First-principles data

the aqueous cleavage of the Si-C bond of Si(OH)3-CH=CH2 (a cluster model of a low-k film, as made or after a plasma) by HF2⁻ (microsolvated by 3 extra waters, 1 mol/L etchant, associative route) was studied in r²SCAN-D4/SMD//B3LYP-D4 (remark: this method missed its lab check), where its Gibbs free energy of the reactant complex relative to the separated reactants at 25 °C equals 1.0 kJ/mol, its ΔG_TS1 relative to the sum of the isolated reactants (Si–F bond making, T = 25 °C) equals 49.3 kJ/mol, its ΔG of the adduct intermediate with respect to the separate reactants at 25 °C equals 26.7 kJ/mol, its G_rel(TS2) at 25 °C (Si–C bond rupture and H transfer, separated reactants = 0) equals 99.1 kJ/mol and its Gibbs free energy of the product complex relative to the separated reactants at 25 °C equals -103.0 kJ/mol.